Computed values

compound, symmetry, theory, E_f [eV atom⁻¹]
triclinic Br1 Cl2 I3 Sc2, "P1, No. 1", HSE06+D3(BJ), -2.05